Simulation summary

When SiCl3I_ads → SiCl3_ads + I_ads on silicon-terminated TiSi2(111) with the C54 structure is calculated with harmonic transition-state theory on r2SCAN+rVV10//rev-vdW-DF2 (remark: the same calculation in rev-vdW-DF2 missed its lab check on barriers), the 200 °C forward rate constant, log10(k/s⁻¹) is 9.1, the 300 °C forward rate constant, log10(k/s⁻¹) is 9.7, the 400 °C forward rate constant, log10(k/s⁻¹) is 10.1, the log10 k_b (s⁻¹ per site, unit coverages) at 300 °C is 0.4 and the log10 of the reaction probability per gas-surface collision at 300 °C is -3.4.

We ran harmonic transition-state theory on RPBE//rev-vdW-DF2 on the dissociation of adsorbed BOH into adsorbed OH and B on Mo(321) and found that its 200 °C forward rate constant, log10(k/s⁻¹) is 5.9, its 300 °C forward rate constant, log10(k/s⁻¹) is 7.1, its 400 °C forward rate constant, log10(k/s⁻¹) is 8.0 and its log10 k_b (s⁻¹ per site, unit coverages) at 300 °C is 3.8.